{"compound": "Ca₅Sn₂As₆", "space_group": "Pbam, No. 55", "method": "r²SCAN+rVV10", "average volume per atom [Å^3/atom]": 25.4}
{"compound": "CaCu₂Sn₂", "space_group": "C2/m, No. 12", "system": "(310) face", "method": "r2SCAN meta-GGA", "workfunction [eV]": 3.86}
{"compound": "La2Co", "space_group": "C2/m", "system": "interstitial O", "method": "r²SCAN+rVV10", "remark": "with a doubt in its output", "O–host binding energy for a single guest atom [eV]": 5.73}
{"compound": "AlTaO₄", "space_group": "C2/m, No. 12", "system": "lithium interstitial (Liᵢ)", "method": "r2SCAN meta-GGA", "remark": "may include the filling of a band", "Li–host binding energy for a single guest atom [eV]": -0.07, "voltage for inserting one lithium atom [V]": -0.07}
{"compound": "InRuO₄", "space_group": "I4₁md, No. 109", "system": "(100) face", "method": "r2SCAN meta-GGA", "workfunction [eV]": 6.29}
{"compound": "AgMgGaTe3", "space_group": "Cm", "method": "r2SCAN meta-GGA", "theoretical direct gap E_g^dir [eV]": 0.61}
{"compound": "Cu₄BiP₁₀", "space_group": "R3m, No. 160", "method": "r2SCAN meta-GGA", "bulk elastic modulus [GPa]": 87}
{"compound": "CuCd₂GaTe₄", "space_group": "I-4, No. 82", "system": "(101) face", "method": "r²SCAN+rVV10", "surface energy [J/m2]": 0.56}
{"compound": "CePt₂Be₂N", "space_group": "I4/mmm, No. 139", "system": "(101) face", "method": "GGA-PBEsol", "workfunction [eV]": 3.37}
{"compound": "CaMg₃", "space_group": "Fm-3m, No. 225", "method": "r2SCAN meta-GGA", "average volume per atom [Å^3/atom]": 26.0}
{"compound": "Ta2Se", "space_group": "P-3m1", "method": "optB86b-vdW", "D_calc [g/cm3]": 12.33, "energy relative to the most stable decomposition products [meV/atom]": 291, "total DOS at the Fermi energy [per eV per atom]": 0.49}
{"compound": "Sc₂N", "space_group": "R-3m, No. 166", "method": "GGA-PBEsol", "bulk elastic modulus [GPa]": 106}
{"compound": "bixbyite In₂O₃", "system": "vanadium substitutional on indium", "method": "the study of a defect in HSE06 (with r²SCAN's lattice and size correction)", "E_C − E_D (HSE06) [eV]": 0.39, "deepest defect energy level above the VBM or below the CBM, whichever is closer (DFT-HSE06) [eV]": 1.17}
{"compound": "NdPt", "space_group": "Pnma", "method": "r2SCAN meta-GGA", "D_calc [g/cm3]": 11.71, "energy relative to the most stable decomposition products [meV/atom]": -96, "total DOS at the Fermi energy [per eV per atom]": 0.53}
{"compound": "NbHTe2", "space_group": "R3m", "method": "optB86b-vdW", "formation energy from the elements [eV/atom]": -0.48}
{"compound": "HfTaN", "space_group": "P4/nmm, No. 129", "method": "r2SCAN meta-GGA", "magnetic moment [μB per atom]": 0.00}
{"compound": "Ir₃Al₄", "space_group": "R-3m, No. 166", "method": "r2SCAN meta-GGA", "D_calc [g/cm3]": 10.97, "energy relative to the most stable decomposition products [meV/atom]": 49, "cohesive energy [eV/atom]": 6.03, "total DOS at the Fermi energy [per eV per atom]": 0.44}
{"compound": "Sc₆SeS₅", "space_group": "C2/m, No. 12", "system": "(10-1) face", "method": "r2SCAN meta-GGA", "r2SCAN-calculated energy of nondissociative adsorption of NH₃ [eV]": -0.96}
{"compound": "PdSn₇W₈O₃₂", "space_group": "C2, No. 5", "method": "r²SCANh", "average volume per atom [Å^3/atom]": 13.6}
{"compound": "Ba₃Sc₂O₆", "space_group": "I4/mmm, No. 139", "method": "r²SCAN+rVV10", "remark": "or more", "electron effective mass in the heaviest direction [mₑ]": 50, "largest principal effective mass of holes [mₑ]": 50}
{"compound": "La₃AgSnSe₇", "space_group": "P6₃, No. 173", "method": "r²SCAN+rVV10", "formation energy from the elements [eV/atom]": -1.64}
{"compound": "Th₂Cu₂Sn", "space_group": "Cmmm, No. 65", "system": "(041) face", "method": "r2SCAN meta-GGA", "workfunction [eV]": 3.36}
{"compound": "Sr₃Mg₈Sc(PO₄)₈", "space_group": "P3, No. 143", "method": "PBE0", "formation energy from the elements [eV/atom]": -2.81}
{"compound": "TlCuHf₂Se₅", "space_group": "Cmcm, No. 63", "method": "r²SCAN+rVV10", "formation energy from the elements [eV/atom]": -1.19}
{"compound": "Sc₃ZnN", "space_group": "Pm-3m, No. 221", "system": "(310) face", "method": "r2SCAN meta-GGA", "surface energy [J/m2]": 1.77}
{"compound": "Ni₃TeO₆", "space_group": "R3, No. 146", "system": "neutral vacancy on the oxygen sublattice (VO), O-rich regime", "method": "r2SCAN meta-GGA", "formation energy E_f [eV]": 2.93}
{"compound": "Co₅Ru₁₁", "space_group": "P4/mmm, No. 123", "method": "r2SCAN meta-GGA", "average volume per atom [Å^3/atom]": 13.4}
{"compound": "In₄GeSe₄", "space_group": "Pa-3, No. 205", "method": "r²SCAN+rVV10", "modulus of rigidity (G) [GPa]": 17, "Young's modulus of elasticity [GPa]": 43}
{"compound": "CuAu₆Zn₂", "space_group": "P4₂/mnm, No. 136", "system": "neutral vacancy on the zinc sublattice (VZn)", "method": "r2SCAN meta-GGA", "change in net magnetic moment per vacancy [μ_B]": 0.00}
{"compound": "CaB₂C₆", "space_group": "Cccm, No. 66", "method": "r2SCAN meta-GGA", "formation energy from the elements [eV/atom]": -0.22}
{"compound": "CeAgSb₂", "space_group": "P4/nmm, No. 129", "method": "r2SCAN meta-GGA", "surface energy for the energetically favored orientation and termination [J/m2]": 0.74}
{"compound": "La8Cu7NbO24", "space_group": "Pm-3m", "method": "r²SCAN+U", "D_calc [g/cm3]": 7.19, "energy relative to the most stable decomposition products [meV/atom]": 84, "total DOS at the Fermi energy [per eV per atom]": 0.05}